{"formula": "BaTiRhP2", "sg": "I-4m2", "xc": "PET-MAD-S 1.6 (machine-learned potential)", "C44 [GPa]": 32.10, "νH": 0.297, "aggregate compressional wave velocity VP [km s⁻¹]": 4.680, "vt (polycrystal) [km s⁻¹]": 2.516, "Debye characteristic temperature from elastic data [K]": 303.0}
{"formula": "Zr3N2", "sg": "R-3c", "case": "(0001) surface, 10.4 Å film", "xc": "PET-MAD-S 1.6 (machine-learned potential)", "surface formation energy [J/m²]": 2.57}
{"formula": "Ag3ZnIn3", "sg": "P63/mmc", "case": "(0001) surface, 8.9 Å film", "xc": "HISS", "calculated E_gap [eV]": 0.00}
{"formula": "SrMo6PS7", "sg": "R-3", "case": "far pair", "xc": "LDA", "DOS within ~0.4 eV of EF [states/eV per atom]": 0.510}
{"formula": "(100) CaMg5Ag2 surface", "sg": "Immm", "case": "9.0 Å film", "xc": "PBEsol", "surface formation energy [J/m²]": 0.81}
{"formula": "Ti2TaFe", "sg": "P4/mmm", "case": "(110) surface, 8.4 Å film", "xc": "BEEF-vdW", "DOS within ~0.2 eV of EF [states/eV per atom]": 0.977}
{"formula": "HfTaNb", "sg": "P3m1", "case": "neutral Nb vacancy, 27-atom cell, from the pure elements", "xc": "rMS-RPBEl", "remark": "doubtful: it includes the strain energy of another functional's geometry", "energy of formation [eV]": 2.33}
{"formula": "Al7N2As5", "sg": "Cm", "case": "selenium atom occupying an arsenic lattice site (SeAs) (site 3 of 3), 1 in 10", "xc": "SevenNet-0 (machine-learned potential)", "energy of substitution [eV]": -0.82}
{"formula": "La5Co2Ge", "sg": "Fmmm", "case": "neutral vacant lanthanum site (VLa) (14-fold site), 32-atom cell, from the pure elements", "xc": "r²SCAN", "energy of formation [eV]": 0.65}
{"formula": "TiSn3S7Te", "sg": "P3m1", "case": "arsenic atom occupying a sulfur lattice site (AsS) (site 2 of 7), 1 in 21", "xc": "rVV10", "DOS within ~0.4 eV of EF [states/eV per atom]": 0.439}
{"formula": "CaPbTi2O6", "sg": "Amm2", "case": "neutral titanium-on-calcium antisite defect (TiCa), 40-atom cell, from the pure elements", "xc": "PBEsol", "energy of formation [eV]": 2.74}
{"formula": "Rb2ReFCl5", "sg": "I4mm", "case": "neutral Re vacancy, 36-atom cell", "xc": "r²SCAN+rVV10", "net μ_spin per cell [μ_B]": 5, "largest single-site spin moment (m_max) [μ_B]": 1.136}
{"formula": "La2ScTe2S2", "sg": "I4/mmm", "case": "neutral N interstitial, 35-atom cell", "xc": "LDA", "DOS within ~0.4 eV of EF [states/eV per atom]": 0.356}
{"formula": "CaNiSi2", "sg": "C2/c", "case": "arsenic atom occupying a silicon lattice site (AsSi) (4-fold site), 1 in 16", "xc": "PBEsol", "energy of substitution [eV]": 0.13}
{"formula": "ordered MoS1.5Te0.5", "sg": "C2/m", "case": "nanosheet, 1 layer", "xc": "HLE17", "remark": "doubtful", "E_vac − E_VBM [eV]": 6.22}
{"formula": "Ti2NbPt3", "sg": "Imma", "xc": "GAM", "remark": "doubtful: it includes the strain energy of another functional's geometry", "enthalpy of formation [eV per atom]": -0.61}